Simulation summary

1. InGa4NAs4 (space group Cm), (010) surface, 7.8 Å film: HISS+SOC ionization energy 5.71 eV
2. BiSeBr (bismuth selenide bromide) (space group P63mc, no. 186), 2D sheet, 4-layer stack: PBEsol+D3 (remark: doubtful) ionization energy 6.48 eV
3. HfSTe (space group P21/m), sheet, 2 layers: r²SCAN+D3(BJ) ionization energy 5.05 eV
4. NbOBr2 (niobium oxydibromide) (space group C2, no. 5), 2D sheet, 1 monolayer: HISS ionization energy 6.75 eV
5. BiFSe2Sr, 2D sheet: HSE06 (remark: doubtful: the cell's symmetry or starting geometry may have kept it from a lower structure) ionization energy 5.55 eV
6. (11-20)-oriented CdMgSTe surface (space group R3m, no. 160), d_slab = 4.3 Å: r2SCAN ionization energy 6.17 eV
7. SrCaNI (space group R-3m), (11-20) surface, 3.9 Å film: HSE06 ionization energy 3.68 eV
8. (101)-oriented BaFe2Se4 surface (space group I4/m, no. 87), d_slab = 8.6 Å: r2SCAN (remark: not the ground state; doubtful) ionization energy 4.99 eV
9. (010)-oriented GaInS2 surface (space group C2/c, no. 15), d_slab = 11.9 Å: HISS ionization energy 6.16 eV
10. (0001)-oriented Ca3InN3 surface (space group P63/m, no. 176), d_slab = 7.5 Å: PBEsol ionization energy 4.03 eV
11. (311)-oriented cuprite red copper oxide surface, d_slab = 3.8 Å: vdW-DF2 ionization energy 5.38 eV [measured: Cu2O (Pn-3m): ionisation energy 5.15 eV (photoemission threshold)]
12. Mg2Si3O8 (space group C2/m), (110) surface, 9.4 Å film: PBEsol ionization energy 7.22 eV
13. (11-20)-oriented PbSnTe2 surface (space group R3m, no. 160), d_slab = 6.6 Å: PBEsol ionization energy 4.39 eV
14. (110)-oriented In2SSe surface (space group Pmn21, no. 31), d_slab = 7.6 Å: HSE06 ionization energy 6.02 eV
15. (001)-oriented ullmannite-type IrSbSe surface, d_slab = 12.4 Å: PBEsol ionization energy 4.92 eV
16. SrTe (space group P63/mmc), (10-10) surface, 15.9 Å film: HISS+SOC ionization energy 5.68 eV
17. AsP3, 2D sheet: HSE06 (remark: doubtful) ionization energy 6.32 eV
18. GaSe (gallium monoselenide), As_{Se} in a sheet, 1-in-18 replacement: PBE0@PBE ionization energy 6.19 eV
19. (100)-oriented B2Ba2MgS6 surface (space group C2/m, no. 12), d_slab = 9.9 Å: rSCAN ionization energy 4.48 eV
20. PH4Br (phosphonium bromide) (space group P4/nmm, no. 129), 2D sheet, 1 monolayer: HISS ionization energy 7.50 eV
21. KHBr2 (space group P63/mmc), (11-20) surface, 10.2 Å film: PBEsol ionization energy 6.57 eV
22. AlVO4 (aluminium orthovanadate) (space group C2/m, no. 12), (001) face, d_slab = 18.1 Å: HSE06 ionization energy 8.16 eV
23. (010)-oriented GeO8TiZr2 surface (space group Imm2, no. 44), d_slab = 9.9 Å: HISS ionization energy 8.87 eV
24. (11-20)-oriented Ag2As2CaSr surface (space group P-3m1, no. 164), d_slab = 6.7 Å: r2SCAN ionization energy 4.08 eV
25. Sc2Se3 (scandium sesquiselenide) (space group P21/m, no. 11), (010) face, d_slab = 9.5 Å: HSE06 ionization energy 6.21 eV
26. (010)-oriented BiLuO4 surface (space group C2/c, no. 15), d_slab = 10.9 Å: PBEsol+D3(BJ) ionization energy 7.02 eV
27. (100)-oriented AsGaIn2Sb2 surface (space group I-4m2, no. 119), d_slab = 8.8 Å: PBEsol ionization energy 4.57 eV
28. ZrF4 (space group P21/c), (001) surface, 15.3 Å film: PBEsol ionization energy 9.94 eV
29. (11-20)-oriented S3SnSr surface (space group R-3, no. 148), d_slab = 6.8 Å: MS0 ionization energy 6.02 eV
30. Nb2Te3 (space group P21/m), (110) surface, 9.5 Å film: MS0 ionization energy 3.80 eV
31. BeZn4S5 (space group R3m), (11-20) surface, 7.4 Å film: r2SCAN ionization energy 6.42 eV
32. BaGaAlTe4, (100) film, about 8 Å thick (on the ordered crystal's own axes), with S for the outermost Te: PBEsol+D3 ionization energy 5.50 eV